O₆PdPoRb₂ in P3̄m1 / r²SCAN / average Bader charge of Rb: 0.89 e / average Bader charge of Pd: 1.40 e / average Bader charge of Po: 2.79 e / average Bader charge of O: -1.00 e
Cs4KCuSb2 in R-3m / r2SCAN+rVV10 / average Bader charge of Cs: 0.64 e / average Bader charge of K: 0.77 e / average Bader charge of Cu: -0.34 e / average Bader charge of Sb: -1.50 e
Gd₅Mo₂O₁₂ in P1 / r2SCAN+U / average Bader charge of Gd: 2.17 e / average Bader charge of Mo: 2.41 e / average Bader charge of O: -1.31 e
BCTa₂ in Cmcm / r²SCAN / average Bader charge of Ta: 1.58 e / average Bader charge of B: -1.13 e / average Bader charge of C: -2.03 e
Ag₂O₄Sb in P4₁22 / r²SCAN / average Bader charge of Ag: 0.85 e / average Bader charge of Sb: 2.98 e / average Bader charge of O: -1.17 e
AgGdTe₃Tl in Cmcm / r2SCAN+rVV10 / average Bader charge of Tl: 0.52 e / average Bader charge of Ag: -0.01 e / average Bader charge of Gd: 1.69 e / average Bader charge of Te: -0.73 e
InN₃Ti₄ in P6₃/mmc / r²SCAN / average Bader charge of In: -0.83 e / average Bader charge of Ti: 1.61 e / average Bader charge of N: -1.86 e
Gd2Te3 in Pnma / r2SCAN+rVV10 / average Bader charge of Gd: 1.72 e / average Bader charge of Te: -1.15 e
Pt3Au2 in R-3m / r²SCAN / average Bader charge of Pt: -0.04 e / average Bader charge of Au: 0.05 e
iron tetraphosphide in P2₁/c / r²SCAN / average Bader charge of Fe: 0.43 e / average Bader charge of P: -0.11 e
K₂Cm₂Ti₃O₁₀ in I4/mmm / r²SCAN / average Bader charge of K: 0.84 e / ⟨q_Bader⟩(Cm): 2.17 e / average Bader charge of Ti: 2.31 e / average Bader charge of O: -1.29 e
B₂LuRu in Pnma / r²SCAN / average Bader charge of Lu: 1.64 e / average Bader charge of Ru: -0.42 e / average Bader charge of B: -0.61 e